Calculated properties

DFT-PBEsol gives tetragonal Ca1 Co1 Ge2 Mn1 (I-4m2) a density of states within about 0.4 eV of the Fermi level of 0.605 states/eV per atom, a spin polarisation near the Fermi level of -23.18 % and a largest spin moment on one atom of 2.400 μB. DFT-r2SCAN gives FrKI2 (R-3m) a volume of 52.9 Å³ per atom.